isolated TiO2(001) slab of 6 cation layers cleaved from bulk anatase (I41/amd), 1 adsorbed NH3 per face in a 2×2 cell (57 Å²) | r2SCAN+rVV10 (remark: not checked against measurements) | mean d(M–NH2) for surface NH2 bonded to 2 cations 2.22 Å | mean Bader charge of surface μ_2-NH2 -0.54 e | ⟨d(O–cation)⟩ for surface O bound to 1 cation 1.67 Å | average Bader charge of surface O bonded to 1 cation -1.01 e | mean bond distance from surface O to its 2 nearest-neighbor cations 1.81 Å | Bader partial charge averaged over surface oxygen atoms bridging 2 cations -1.10 e
free-standing (001) slab of polar orthorhombic (Pca21) Hf0.5Zr0.5O2 with 6 cation layers, polar axis along c, alternating Hf and Zr planes, 1 NH2⁻ adsorbed on the positive surface and 1 H⁺ on the negative surface per 26 Å² cell | r2SCAN+rVV10 (remark: not checked against measurements) | mean length of the bonds from NH2 to its 2 coordinating metal ions at the positive polar termination 2.35 Å | average Bader charge of NH2 coordinated to 2 cations on the positively polarized surface -0.65 e | average bond length of 2-fold coordinated O at the positive polar surface 1.99 Å | average q_Bader of O bound to 2 cations (P+ face) -1.29 e | average bond length of 4-fold coordinated O at the positive polar surface 2.19 Å | average q_Bader of O bound to 4 cations (P+ face) -1.35 e